Computed values

Crystal, Space group, Case, Theory, Remark, Result
"Mo(110), with half a layer of O in threefold hollows (2×1)", -, "surface Mo atom (bonded to O and 10 Mo, and to F of the adsorbate; 1.2 Å below the adsorbate-free surface's top heavy atom; one of 3 alike) beside reacted ClF3 (split into Cl (on Mo) and 3 × F (on Mo)), coverage 0.89 per nm²", r2SCAN on r2SCAN+rVV10 geometries, other products may be lower, "ground-state Bader charge of Mo 0.56 e; net Bader charge of the core-ionized molybdenum atom, core-hole charge included 0.12 e; initial-state Mo 3d5/2 CLS range over like atoms (max − min) 0.18 eV"
clean (111) surface of nickel, -, "Mo atom (in ClMoO2; bonded to 2 O and Cl, and to Ni of the surface) of the adsorbed product of the step MoO2Cl2 → MoO2Cl* + Cl*, adsorbed at an areal density of 1.20/nm²", r2SCAN on r2SCAN+rVV10 geometries, the product may have lower forms, "ground-state Bader charge of Mo 1.91 e; net Bader charge of the core-ionized molybdenum atom, core-hole charge included 1.46 e; on-site spin magnetic moment μs of Mo (ground state, no core hole) -0.01 Bohr magnetons; spin moment on the molybdenum atom in the core-hole final state -0.14 Bohr magnetons; adsorbate's uptake of Bader electrons in response to core ionisation (overstates the charge transfer) 1.18"
clean (110) surface of niobium, -, "Mo atom (in Cl4Mo; bonded to 4 Cl, and to 4 Nb of the surface) of the adsorbed product of the step MoCl5 → MoCl4* + Cl*, adsorbed at an areal density of 0.81/nm²", r2SCAN on r2SCAN+rVV10 geometries, the product may have lower forms, "ground-state Bader charge of Mo 0.44 e; net Bader charge of the core-ionized molybdenum atom, core-hole charge included 0.18 e; adsorbate's uptake of Bader electrons in response to core ionisation (overstates the charge transfer) 1.15"
additional molybdenum atom in the amorphous Al2O3 matrix, -, "charge state 0, averaged over the lowest-energy site in each cell", r2SCAN, a learned potential made the glass, "Bader effective charge of Mo, positive for electron loss 0.58 e"
Ni2Si, Pnma, "added Mo atom, having taken the site of one Ni, which it pushed off", r2SCAN, -, "QTAIM atomic charge q(Mo) 0.54 e; Mo site moment, m(Mo) 0 Bohr magnetons; V_rel 24.9 Å³; shortest molybdenum-silicon distance 2.43 Å; shortest molybdenum-nickel distance 2.63 Å"
IrAl, Pm-3m, "Mo diffusing by the vacancy mechanism, replacing aluminum, with an aluminum-site vacancy as its partner", r2SCAN, -, net Bader charge of the Mo atom in the transition state 1.06 e; local magnetic moment on Mo in the transition state 1.09 Bohr magnetons; relaxation volume ΔV_rel at the transition state 7.5 Å³; shortest Mo–Ir separation in the transition-state geometry 2.27 Å
bare β-Ga2O3(010), -, "Mo atom (bonded to 6 F, and to O of the surface) of intact adsorbed MoF6, coverage 0.73 per nm²", r2SCAN on r2SCAN+rVV10 geometries, "the surface is metastable, as it has a lower form; partly dissociated, with a bond stretched by over 18%; at best metastable, as a reacted form is lower; a bond of the surface opens", ground-state Bader charge of Mo 3.04 e
bare hexagonal La2O3(0001), -, "Mo atom (bonded to 2 O and 2 Cl, and to O of the surface) of intact adsorbed MoO2Cl2, coverage 0.83 per nm²", r2SCAN on r2SCAN+rVV10 geometries, "a little less sure, as it converged slowly", "net Bader charge of the core-ionized molybdenum atom, core-hole charge included 2.19 e; adsorbate's uptake of Bader electrons in response to core ionisation (overstates the charge transfer) 0.40"
vanadium nitride, P-6m2, "additional atom of molybdenum, on a V site, having kicked out the V atom", r2SCAN, -, "QTAIM atomic charge q(Mo) 1.46 e; Mo site moment, m(Mo) 0 Bohr magnetons; V_rel 22.4 Å³; shortest molybdenum-nitrogen distance 2.06 Å; shortest molybdenum-vanadium distance 2.66 Å"
TiSi, Pnma, "added Mo atom, having taken the site of one Si, which it pushed off", r2SCAN, -, "QTAIM atomic charge q(Mo) -0.39 e; Mo site moment, m(Mo) 0 Bohr magnetons; V_rel 25.5 Å³; shortest molybdenum-silicon distance 2.35 Å; shortest molybdenum-titanium distance 2.49 Å"
Ta4N5, I4/m, Mo hopping between interstitial positions, r2SCAN, -, Bader charge on Mo in the most stable configuration 1.21 e; local magnetic moment on Mo in the most stable configuration 0.64 Bohr magnetons; relaxation volume in the lowest-energy state 6.0 Å³; d_min(Mo-N) in the lowest-energy configuration 2.21 Å